Calculated properties

When HfO4Sn (P2/c) is calculated with PBE+U, the mean atomic volume is 14.6 A^3/atom.
When Co4Sb4Ti3Zr (P-43m) is calculated with DFT-PBEsol, the mean atomic volume is 16.9 A^3/atom.
We ran GFN1-xTB (tight binding) on Ge3Sn (P3m1) and found that its mean atomic volume is 26.2 A^3/atom.
When AlGaN2 (P3m1) is calculated with DFT-PBEsol, the mean atomic volume is 10.9 A^3/atom.